Simulation summary

With r²SCAN, we obtain for HfZrCN (R3m) a reflectivity for light of wavelength 450 nm of 20 %, a reflectivity for light of wavelength 550 nm of 21 %, a reflectivity for light of wavelength 633 nm of 47 % and a reflectivity for light of wavelength 650 nm of 52 %.

Calculations on Ca₂Cu₄AgGa₃ (P-4m2) with r²SCAN yield a reflectivity for light of wavelength 450 nm of 63 %, a reflectivity for light of wavelength 550 nm of 72 %, a reflectivity for light of wavelength 633 nm of 78 % and a reflectivity for light of wavelength 650 nm of 79 %.

With r²SCAN, we obtain for UMn2 (Fd-3m) a reflectivity for light of wavelength 450 nm of 58 %, a reflectivity for light of wavelength 550 nm of 60 %, a reflectivity for light of wavelength 633 nm of 64 % and a reflectivity for light of wavelength 650 nm of 66 %.

With r²SCAN, we obtain for Ta₄NbRu (Cmmm) a reflectivity for light of wavelength 450 nm of 62 %, a reflectivity for light of wavelength 550 nm of 61 %, a reflectivity for light of wavelength 633 nm of 60 % and a reflectivity for light of wavelength 650 nm of 60 %.

With r²SCAN, we obtain for MgCuGa₂ (R3m) a reflectivity for light of wavelength 450 nm of 63 %, a reflectivity for light of wavelength 550 nm of 68 %, a reflectivity for light of wavelength 633 nm of 67 % and a reflectivity for light of wavelength 650 nm of 67 %.

Calculations on Nb₃VMn₂ (P4/mmm) with r²SCAN yield a reflectivity for light of wavelength 450 nm of 58 %, a reflectivity for light of wavelength 550 nm of 59 %, a reflectivity for light of wavelength 633 nm of 60 % and a reflectivity for light of wavelength 650 nm of 60 %.

With r²SCAN, we obtain for NiCuAuZn (Pmmm) a reflectivity for light of wavelength 450 nm of 62 %, a reflectivity for light of wavelength 550 nm of 62 %, a reflectivity for light of wavelength 633 nm of 61 % and a reflectivity for light of wavelength 650 nm of 61 %.

Calculations on Sc₂Cu₄Zn₃ (C2/m) with r²SCAN yield a reflectivity for light of wavelength 450 nm of 38 %, a reflectivity for light of wavelength 550 nm of 52 %, a reflectivity for light of wavelength 633 nm of 63 % and a reflectivity for light of wavelength 650 nm of 65 %.

Calculations on La₂Pd₄GaGe₃ (P-4m2) with r²SCAN yield a reflectivity for light of wavelength 450 nm of 40 %, a reflectivity for light of wavelength 550 nm of 49 %, a reflectivity for light of wavelength 633 nm of 57 % and a reflectivity for light of wavelength 650 nm of 57 %.

Calculations on Ti₂Ta₂C₃ (C2/m) with r²SCAN yield a reflectivity for light of wavelength 450 nm of 46 %, a reflectivity for light of wavelength 550 nm of 50 %, a reflectivity for light of wavelength 633 nm of 51 % and a reflectivity for light of wavelength 650 nm of 51 %.

With r²SCAN, we obtain for ZrCo₂GaAl₄ (I4/mmm) a reflectivity for light of wavelength 450 nm of 46 %, a reflectivity for light of wavelength 550 nm of 48 %, a reflectivity for light of wavelength 633 nm of 49 % and a reflectivity for light of wavelength 650 nm of 50 %.

With r²SCAN, we obtain for La2MgZn3 (P-3m1) a reflectivity for light of wavelength 450 nm of 59 %, a reflectivity for light of wavelength 550 nm of 64 %, a reflectivity for light of wavelength 633 nm of 65 % and a reflectivity for light of wavelength 650 nm of 65 %.

With r²SCAN, we obtain for Ti2V3Co (R-3m) a reflectivity for light of wavelength 450 nm of 55 %, a reflectivity for light of wavelength 550 nm of 61 %, a reflectivity for light of wavelength 633 nm of 65 % and a reflectivity for light of wavelength 650 nm of 66 %.

Calculations on MgRh₆Bi₄ (P-6m2) with r²SCAN yield a reflectivity for light of wavelength 450 nm of 50 %, a reflectivity for light of wavelength 550 nm of 51 %, a reflectivity for light of wavelength 633 nm of 50 % and a reflectivity for light of wavelength 650 nm of 50 %.

With r2SCAN+rVV10, we obtain for Li₃Sr₂HgSb₄ (P-4m2) a reflectivity for light of wavelength 450 nm of 44 %, a reflectivity for light of wavelength 550 nm of 34 %, a reflectivity for light of wavelength 633 nm of 32 % and a reflectivity for light of wavelength 650 nm of 33 %.

With r²SCAN, we obtain for Cu3Au2Ga2 (C2/m) a reflectivity for light of wavelength 450 nm of 60 %, a reflectivity for light of wavelength 550 nm of 67 %, a reflectivity for light of wavelength 633 nm of 71 % and a reflectivity for light of wavelength 650 nm of 72 %.